formula & space group & system & theory & remark & result \\
\hline
adsorbate-free Ru(0001) & - & surface Ru atom (bonded to 9 Ru, and to O of the adsorbate; 0.1 Å above the adsorbate-free surface's top heavy atom; one of 3 alike) beside intact adsorbed Ti(OiPr)4, coverage 0.63 per nm² & r²SCAN ΔSCF on r²SCAN+rVV10 geometries & its lab check passed, but had no case like this & Ru 3d5/2 BE (vs. E_F, one-point calibration to experiment) 279.82 eV; ruthenium 3d5/2 core-electron binding energy shift (ΔCEBE) from the same level in the substrate -0.18 eV; initial-state term of ΔE_B(Ru 3d5/2) relative to the substrate line -0.13 eV; final-state component of the Ru 3d5/2 CLS (referenced to the substrate line) -0.05 eV \\
Ga2O3 (amorphous) & - & Ga atom (with a share of the trapped electrons; neighbours O at 1.89, 1.95 and 2.00 Å; nearest metal Ga at 2.48 Å; 1.83 Å from the defect) at an O vacancy holding one H (charge -1; as H on metal; the missing O was bonded to 3 Ga; nearest metals Ga at 1.5 Å, Ga at 1.8 Å, Ga at 2.2 Å, Ga at 3.3 Å and Ga at 3.4 Å) & r2SCAN & such values missed their lab check; a learned potential made the glass; metals trap two of the electrons; the sign means little, as η is near 1 & quadrupole interaction constant C_Q of the ⁷¹Ga nucleus 16.8 MHz; quadrupolar asymmetry parameter η_Q 0.98 \\
amorphous mixed oxide of indium, gallium and zinc in the atomic proportions 2:3:1 & - & O atom (neighbours Ga at 1.83 Å (which has 5 O), Zn at 2.09 Å (5 O), In at 2.10 Å (6 O)), defect-free, quenched sample 5, 1 eV broadening, energy scale calibrated to ZnO's measured peak & LAK with a full core hole on r²SCAN geometries & such values missed their lab check; a learned potential made the glass & O K-edge onset energy (σ = 0.25 Mb) 531.34 eV; center of gravity of the O K-edge absorption from 528 to 548 eV 538.58 eV; X-ray absorption peak energy E_p (O K edge, 1st of 4 peaks) 534.6 eV; photon energy of O K-edge absorption peak 2 of 4 540.0 eV; O K-edge absorption peak energy (3rd of 4 peaks) 541.9 eV; 4th peak energy in O K-XANES (of 4 peaks) 545.9 eV \\
an isolated pair of neutral Os and Tl atoms & - & lowest electronic state found, classical scattering by the repulsive part of the potential, by centre-of-mass energy & scalar-relativistic MP2 & not checked against measurements; less sure, as one determinant describes the pair poorly & MTCS at 100 eV 5.95 Å²; MTCS at 300 eV 3.93 Å² \\
RhSi & Pnma & vacancy-mediated Be diffusion, on Si's site, paired with a vacancy of Si, axes b < a < c & optB86b-vdW on r²SCAN geometries & not checked against measurements & vacancy–solute binding energy, positive for attraction 0.06 eV \\
gaseous SiH2(OSiMe3) & - & name: dihydrido(trimethylsiloxo)silicon & binary-encounter-Bethe (BEB) theory on G0W0 levels//ωB97X-D3(BJ) & not checked against measurements & Maxwell-averaged electron ionisation rate coefficient ⟨σv⟩ at T_e = 2 eV 5e-16 m³/s; Maxwell-averaged electron ionisation rate coefficient ⟨σv⟩ at T_e = 3 eV 3.8e-15 m³/s; Maxwell-averaged electron ionisation rate coefficient ⟨σv⟩ at T_e = 5 eV 2.5e-14 m³/s; Maxwell-averaged electron ionisation rate coefficient ⟨σv⟩ at T_e = 10 eV 1.3e-13 m³/s \\
intermediate in the aqueous oxidation of the Si-Si bond of SiH3-SiH3 (a cluster model of silicon) by HO2⁻ & - & 6 further explicit waters, etchant at 1 mol/L, multistep oxidation; at this point: with the bond whole & B3LYP-D4/C-PCM & - & Si(central)–Si(leaving) bond length 2.350 Å \\
Lu7Pd2Te2 & Imm2 & r2SCAN structure, axes a < c < b & PBEsol & - & average carrier speed at the Fermi level 2.58 ×10⁵ m/s \\